Simulation summary

| compound | symmetry | system | theory | remark | result |
|---|---|---|---|---|---|
| Ga$_5$AlP$_4$As$_2$ | No. 156 | - | hybrid DFT (HSE06) | - | mean atomic volume 22 Å³/atom |
| LaScIn$_2$O$_6$ | No. 148 | - | optPBE-vdW | - | C$_{33}$ 173.8 GPa; C$_{44}$ 40.85 GPa; ν$_{VRH}$ 0.308; v$_L$ (polycrystal) 5.842 km s⁻¹; transverse wave speed c$_T$ in a polycrystalline solid 3.077 km s⁻¹; Debye temperature derived from elastic moduli 410.6 K |
| InGaPAs | Pmm2 | - | PET-OMAD-S (machine-learned potential) | - | E$_f$ -0.3 eV/atom |
| Au2LiZn4 | R-3m | - | r2SCAN+SOC | - | E$_f$ -0.3 eV/atom |
| Hf$_2$TiTe$_6$ | No. 164 | (0001) biaxial strain, ε = +1% | HSE12s+SOC | - | calculated band-gap energy 0.0 eV |
| TiSi$_2$Se$_6$ | No. 162 | - | DFT (PBEsol) | without LO-TO splitting | top zone-centre optical mode 341 cm^-1 |
| CoGaS | No. 31 | - | PET-OMat-S (machine-learned potential) | - | lowest Γ-point phonon frequency excluding acoustic modes (imaginary reported as negative) 87.28 cm^-1 |
| HfRu2As2 | I4/mmm | on the lattice of HfRu2P2 | DFT (r2SCAN) | - | lowest Γ-point phonon frequency excluding acoustic modes (imaginary reported as negative) 93.13 cm^-1 |
| Sc$_3$SeP$_2$ | No. 71 | - | DFT (r2SCAN) | - | lowest Γ-point phonon frequency excluding acoustic modes (imaginary reported as negative) 131.3 cm^-1 |
| Sc$_2$PSe | No. 123 | - | DFT (PBEsol) | without LO-TO splitting | top zone-centre optical mode 311 cm^-1 |
| ordered Ba$_{0.5}$Sr$_{0.5}$ | No. 221 | - | hybrid DFT (HSE06) | - | density of electronic states g(E) within roughly 0.2 eV on either side of the Fermi level 1.225 states/eV per atom; Fermi velocity averaged over the Fermi surface 2.813 10⁵ m/s |
| LiBaAs | P63/mmc | - | PET-MAD-S 1.6 (machine-learned potential) | - | C$_{44}$ 29.10 GPa; ν$_{VRH}$ 0.185; v$_L$ (polycrystal) 4.166 km s⁻¹; transverse wave speed c$_T$ in a polycrystalline solid 2.589 km s⁻¹; Debye temperature derived from elastic moduli 282.4 K |